DFT results

PdCuZnAl (P4mm, no. 99), (110) surface, film 8.6 angstroms in thickness / r²SCAN / E_vac − EF: 4.8 eV
RuCu3Al4 (P4/mmm, no. 123), neutral vacancy on the copper sublattice (V_Cu) (site 2 of 3), 32-atom simulation cell, with respect to the elemental phases / TM (remark: doubtful: it includes the strain energy of another functional's geometry) / ΔEf: 0.7 eV